Q: What does GGA-PBEsol give for trigonal Sn3Si11C2 [P3m1]?
A: The ΔEf is 0.4 eV per atom.

Task: estimate the r2SCAN+D3(BJ)-ATM result for monoclinic LiBaGaP2 [C2/m] (remark: doubtful: it includes the strain energy of another functional's geometry).
Answer: ΔEf -1.0 eV per atom

Task: estimate the GGA-PBEsol result for CsRbHOCl [Cm].
Answer: ΔEf -1.6 eV per atom

Task: estimate the rev-vdW-DF2 result for orthorhombic Ti3Fe2Ru4Si3 [Imm2].
Answer: ΔEf -0.8 eV per atom